DFT results

Y/V-codoped Hf₀.₅Zr₀.₅O₂ in the antipolar Pbca phase, 9.38 cation% Y and 9.38 cation% V (zero stress, one Hf₁₃Zr₁₃Y₃V₃O₆₄ special quasirandom structure (SQS)) was studied in DFT (PBEsol) (remark: not checked against measurements; the polar phase is strongly distorted), where its energy relative to the polar orthorhombic Pca2_1 phase equals 15.3 meV per formula unit.

Within HSE06 on r2SCAN+rVV10 geometries, Sr-doped tetragonal (P42/nmc) Hf₀.₂₅Zr₀.₇₅O₂ with Sr on 3.12% of cation sites and compensating vacancies on 1.56% of O sites (zero stress, one Zr₂₄Hf₇SrO₆₃ special quasirandom structure (SQS)) (remark: the same calculation in r2SCAN+rVV10 missed its lab check) is found to have an energy relative to the polar orthorhombic Pca2_1 phase of 26.6 meV per formula unit.

O-deficient, Ho-doped monoclinic Hf₀.₅Zr₀.₅O₂ (P21/c), 6.25% of cation sites holding Ho and 1.56% of O sites empty for charge neutrality (zero stress, one Hf₁₅Zr₁₅Ho₂O₆₃ special quasirandom structure (SQS)) was studied in DFT-LDA (remark: not checked against measurements), where its energy relative to the polar orthorhombic Pca2_1 phase equals -33.0 meV per formula unit.

Mg/Ta-codoped ZrO₂ in the antipolar Pbca phase, 3.12 cation% Mg and 6.25 cation% Ta (zero stress, one Zr₂₉Ta₂MgO₆₄ special quasirandom structure (SQS)) was studied in DFT-LDA (remark: not checked against measurements), where its energy relative to the polar orthorhombic Pca2_1 phase equals -13.0 meV per formula unit.

non-polar orthorhombic (Pbcn) HfO2 with Sc on 3.12% of the cation sites and P on 3.12% of the cation sites (stress-free, one quasi-random Hf30ScPO64 cell) was studied in DFT (PBEsol) (remark: not checked against measurements), where its energy relative to the polar orthorhombic Pca2_1 phase equals 55.8 meV per formula unit.

Within r2SCAN+rVV10, Tb-doped tetragonal (P42/nmc) Hf₀.₅Zr₀.₅O₂ with Tb on 6.25% of cation sites and compensating vacancies on 1.56% of O sites (zero stress, one Hf₁₅Zr₁₅Tb₂O₆₃ special quasirandom structure (SQS)) (remark: this method missed its lab check) is found to have an energy relative to the polar orthorhombic Pca2_1 phase of 18.7 meV per formula unit.

non-polar orthorhombic (Pbcn) HfO2 with N on 1.56% of the anion sites and F on 1.56% of the anion sites (no external stress, supercell composition Hf₃₂O₆₂NF) was studied in HSE06 on r2SCAN+rVV10 geometries (remark: not checked against measurements), where its energy relative to the polar orthorhombic Pca2_1 phase equals 6.8 meV per formula unit.

Within r2SCAN+rVV10, antipolar orthorhombic (Pbca) HfO2 with La on 6.25% of the cation sites and V on 6.25% of the cation sites (stress-free, one quasi-random Hf28La2V2O64 cell) (remark: not checked against measurements) is found to have an energy relative to the polar orthorhombic Pca2_1 phase of 0.7 meV per formula unit.

Within r2SCAN+rVV10, Sc/P co-doped tetragonal HfO₂ (P42/nmc) with 9.38% Sc and 9.38% P on the cation sites (zero stress, one Hf₂₆Sc₃P₃O₆₄ special quasirandom structure (SQS)) (remark: this method missed its lab check; the tetragonal cell is distorted, and is tetragonal only on average) is found to have an energy relative to the polar orthorhombic Pca2_1 phase of -128.3 meV per formula unit.

Within r2SCAN meta-GGA, Mg/Nb co-doped tetragonal ZrO₂ (P42/nmc) with 3.12% Mg and 6.25% Nb on the cation sites (zero stress, one Zr₂₉Nb₂MgO₆₄ special quasirandom structure (SQS)) (remark: the same calculation in r2SCAN+rVV10 missed its lab check) is found to have an energy relative to the polar orthorhombic Pca2_1 phase of 21.4 meV per formula unit.

Within HSE06 on r2SCAN+rVV10 geometries, O-deficient, Mg-doped monoclinic Hf₀.₇₅Zr₀.₂₅O₂ (P21/c), 6.25% of cation sites holding Mg and 3.12% of O sites empty for charge neutrality (zero stress, one Hf₂₃Zr₇Mg₂O₆₂ special quasirandom structure (SQS)) (remark: not checked against measurements) is found to have an energy relative to the polar orthorhombic Pca2_1 phase of -69.1 meV per formula unit.

Ba/W-codoped ZrO₂ in the antipolar Pbca phase, 3.12 cation% Ba and 3.12 cation% W (zero stress, one Zr₃₀BaWO₆₄ special quasirandom structure (SQS)) was studied in DFT-LDA (remark: not checked against measurements), where its energy relative to the polar orthorhombic Pca2_1 phase equals -18.9 meV per formula unit.

Al/V-codoped Hf₀.₅Zr₀.₅O₂ in the antipolar Pbca phase, 9.38 cation% Al and 9.38 cation% V (zero stress, one Hf₁₃Zr₁₃Al₃V₃O₆₄ special quasirandom structure (SQS)) was studied in HSE06 on r2SCAN+rVV10 geometries (remark: not checked against measurements), where its energy relative to the polar orthorhombic Pca2_1 phase equals 52.6 meV per formula unit.

Sr/Mo co-doped tetragonal ZrO₂ (P42/nmc) with 3.12% Sr and 3.12% Mo on the cation sites (zero stress, one Zr₃₀SrMoO₆₄ special quasirandom structure (SQS)) was studied in DFT-LDA (remark: the same calculation in r2SCAN+rVV10 missed its lab check), where its energy relative to the polar orthorhombic Pca2_1 phase equals -10.4 meV per formula unit.

Within DFT (PBEsol), O-deficient, Y-doped monoclinic Hf₀.₂₅Zr₀.₇₅O₂ (P21/c), 12.5% of cation sites holding Y and 3.12% of O sites empty for charge neutrality (zero stress, one Zr₂₁Hf₇Y₄O₆₂ special quasirandom structure (SQS)) (remark: not checked against measurements; a more distorted form of the stress-free polar phase is lower) is found to have an energy relative to the polar orthorhombic Pca2_1 phase of -46.2 meV per formula unit.

antipolar Pbca Hf₀.₅Zr₀.₅O₂ co-doped with 6.25% La on the cation sublattice and 3.12% H on the anion sublattice (zero stress, one Hf₁₅Zr₁₅La₂O₆₂H₂ special quasirandom structure (SQS)) was studied in r2SCAN meta-GGA (remark: not checked against measurements), where its energy relative to the polar orthorhombic Pca2_1 phase equals -6.0 meV per formula unit.